| compound | symmetry | system | theory | remark | result |
|---|---|---|---|---|---|
| ZrCrMnOs | I-4m2 | - | DFT (LDA) | doubtful | density of states within about 0.4 eV of the Fermi level 1.249 states/eV per atom; spin polarisation near the Fermi level 49.03 %; largest spin moment on one atom 1.202 μB |
| La4PdGe8 | Pmm2 | at 5 GPa | DFT-PBE | - | density of states within about 0.4 eV of the Fermi level 0.519 states/eV per atom |
| Co9S8 | Fm-3m | +1% biaxial strain in the (001) plane | DFT-PBEsol | - | density of states within about 0.4 eV of the Fermi level 0.413 states/eV per atom; energy relative to the unstrained cell 2.179 meV/atom; mean in-plane stress, positive in tension 2.763 GPa |
| W3ReO12 | Im-3m | - | DFT-r2SCAN | doubtful | density of states within about 0.4 eV of the Fermi level 0.130 states/eV per atom |